HSE06 on r²SCAN geometries predicts that F-43m 3C-SiC with B impurities filling 3.12% of the Si sites (N_B = 1.5×10²¹ cm⁻³) (periodically repeated neutral dopants, lattice constants fixed at the undoped r2SCAN values, no SOC) (remark: not checked against measurements) has a dopant scattering potential for holes (rms matrix element times cell volume, between states 0.72 Å⁻¹ apart and 0.16 eV from the band edge) of 25 eV Å³. PBEsol predicts that the band of the rock of CH3 bonded to Si (the 2nd highest in wavenumber of 3 such; one mode per cell) at the reacting site after the step N-H* + SiMe3Cl → N-SiMe2Cl* + CH4 on β-Si$_3$N$_4$(0001) surface terminated with 6.0 NH$_2$ and 6.0 NH per nm² (supercell cross-section 1.5 nm²) (remark: not checked against measurements; the product may have lower forms; rough, from few k-points) has an infrared intensity (per cell, summed over both in-plane directions) of 73 km/mol. B2GP-PLYP-D3(BJ)//ωB97X-D3(BJ) predicts that the gas-phase dissociative electron attachment e⁻ + CHF2CHF2 → CHF2CF2 + H⁻ (parent molecule: 1,1,2,2-tetrafluoroethane) (remark: not checked against measurements) has a thermochemical threshold energy at 0 K of 3.79 eV. ωB97M-V//ωB97X-D3(BJ) gives formation of the ZnCl⁻ product ion from gas-phase ZnCl(OH)⁻ by OH loss (remark: not checked against measurements) a dissociation energy at 0 K of 2.64 eV. LAK + Boltzmann transport gives bcc W(110) with one surface W vacancy per cell (slab supercell with a 114 Å² surface area per side) (remark: the same calculation in r2SCAN missed its lab check) a diffuseness 1 - p of electron scattering (share of drift momentum lost, 0 if specular) of 0.412, an added resistivity times thickness per surface of a thick film (averaged over current directions) of 6.72 μΩ cm nm, an added resistivity times thickness per surface of a thick film (current along [001]) of 8.16 μΩ cm nm, an added resistivity times thickness per surface of a thick film (current along [1-10]) of 5.28 μΩ cm nm, a diffuse-scattering cross-section per defect of 43.6 Å² and a rise in resistivity times thickness over the clean surface's, scaled to one defect per nm² of 7.12 μΩ cm nm. r²SCAN+rVV10 gives a Si atom (in C3H9Si; bonded to 3 C, and to O of the surface) of the adsorbed product of the step O-H* + SiMe3(NMe2) → O-SiMe3* + HNMe2 on OH-terminated Si(111) (one OH per surface Si atom) (areal coverage of 0.87 per square nanometer) (remark: an idealized termination; the product may have lower forms) a shortest bond length Si-C of 1.86 Å, a longest bond length Si-C of 1.87 Å, a bond length Si-O (to the surface) of 1.65 Å and a height above the adsorbate-free surface's top heavy atom of 1.7 Å. ωB97M-V//ωB97X-D3(BJ) predicts that the gas-phase dissociation MgCl(OMe)⁺ → Mg(OMe)⁺ + Cl (remark: not checked against measurements) has a dissociation energy at 0 K of 2.69 eV. r2SCAN gives a C dangling bond (backed by three Si) with added OH near the interface of SiO2 on the polar faces of 4H-SiC (depth 0.9 Å in the 4H-SiC, SiO$_2$ on C-face (000-1), interface 2) (remark: one site in one model; the site was built around H, so may be tight; a lower structure may be missing; not checked against measurements) a binding energy (positive if bound) relative to a free OH radical (charge 0 before and after) of 3.24 eV, a binding energy (positive if bound) relative to a free OH radical (Fermi level at the VBM of 4H-SiC) of 3.24 eV, a binding energy (positive if bound) relative to a free OH radical (Fermi level at mid-gap of 4H-SiC) of 3.24 eV and a binding energy (positive if bound) relative to a free OH radical (Fermi level at the CBM of 4H-SiC) of 2.08 eV. ωB97M-V//ωB97X-D3(BJ) predicts that the gas-phase dissociative ionization e⁻ + AsFCl2 → AsFCl⁺ + Cl + 2 e⁻ (remark: not checked against measurements) has a thermochemical threshold energy at 0 K of 12.08 eV. r2SCAN gives an In atom (bonded to 5 O; 3.48 Å from the defect) at an O vacancy holding two H (charge 0; as two H on metals; the missing O was bonded to 4 In; nearest metals In at 2.0 Å, In at 2.1 Å, In at 2.9 Å, In at 3.2 Å and In at 3.6 Å) in amorphous In2O3 (remark: not checked against measurements; a learned potential made the glass; the structure isn't a minimum in HSE06; with the core hole its sign may differ) an initial-state In 1s binding-energy shift (relative to its element's mean in the defect-free film) of 0.04 eV and an initial-state In 1s binding-energy shift (relative to the same atom without the defect) of -0.09 eV. B2GP-PLYP-D3(BJ)//ωB97X-D3(BJ) predicts that gaseous [Al(NMe2)3]2 (name: tris(dimethylamido)aluminium dimer) (remark: not checked against measurements) has an adiabatic ionization energy (the cation is rearranged) of 6.63 eV. ωB97M-V//PBE0-D3(BJ) predicts that the gas-phase reaction Ti(NEtMe)4 → Ti(NHMe)(NEtMe)3 + C2H4 (remark: not checked against measurements) has a reaction enthalpy at 298 K of 80.5 kJ/mol, a Gibbs energy of reaction at 298 K and 1 bar of 31 kJ/mol, a Gibbs energy of reaction at 500 K and 1 bar of -4 kJ/mol and a Gibbs energy of reaction at 700 K and 1 bar of -40 kJ/mol. HSE06 on r²SCAN geometries predicts that a Ga atom (bonded to 4 O; 3.73 Å from the defect) at interstitial H (charge +1; as a hydroxyl; nearest metals Zn at 2.6 Å, In at 2.6 Å, In at 2.7 Å, Ga at 3.3 Å and Ga at 3.6 Å) in amorphous InGaZnO$_4$ with a low mass density of 4.75 g cm⁻³ (remark: such values missed their lab check; a learned potential made the glass; includes a lasting rearrangement of the glass; the sign means little, as η is near 1) has a quadrupole coupling C_Q of ⁷¹Ga of 6.7 MHz. HSE06 predicts that the Cu$_\text{Zn}$–F$_\text{O}$ complex in ZnO (zinc oxide) (charge +1, spin 1/2, about Cs symmetry, nucleus: O with 1 Cu at 1.90 Å and 3 Zn at 1.99 to 2.00 Å, 1.9 Å from the atom with the most spin) has a net p spin on the atom (in its PAW sphere) of 0.083 electrons. rev-vdW-DF2 predicts that the reaction Ti(CH3)* → Ti* + CH3* on Si-terminated TiSi(210) (axes b < c < a) (remark: this method puts whole depositions too far uphill) has a reaction energy (each species adsorbed separately) of 0.71 eV. transition-state theory on r²SCAN+rVV10 predicts that the reaction Pt(MeCp)Me3 → Pt(MeCp)Me2* + Me* (dissociative adsorption) on Ru(0001), with a quarter layer of O in hcp hollows (2×2) (1.01 nm² cell) (remark: this method missed its lab check on barriers; a higher saddle may lie on the way) has a log10 of the rate constant of crossing the barrier in s⁻¹ (from the adsorbed state, 100 °C) of 6.6, a log10 of the rate constant of crossing the barrier in s⁻¹ (from the adsorbed state, 200 °C) of 7.9, a log10 of the rate constant of crossing the barrier in s⁻¹ (from the adsorbed state, 300 °C) of 8.8 and a log10 of the rate constant of crossing the barrier in s⁻¹ (from the adsorbed state, 400 °C) of 9.4.